| Compound | Space group | System | Functional | Remark | Result |
|---|---|---|---|---|---|
| monoclinic Pt3PdTe8 | C2/m | neutral vacant Te site (Va_{Te}) (site 2 of 3), pure-element reservoirs, 36-atom supercell | HSE06 | doubtful: it includes the strain energy of another functional's geometry | formation energy 1.78 eV |
| monoclinic InGaAl4Se6 | Cm | - | rev-vdW-DF2 | - | hole mass (harmonic mean over directions) 0.869 m_e; energy of mixing from GaAl2Se3 and InAl2Se3 in the C2/m structure 3.366 meV/atom |
| PdNi2Ge2Si | P4mm | - | LDA | - | volume 13.5 Å³ per atom |
| Ta7Mo | - | (100)-cut slab, t_film ≈ 9 Å, surface ∥ parent {110}_cubic, outermost Mo → Cr | SG4 | - | work function 4.65 eV |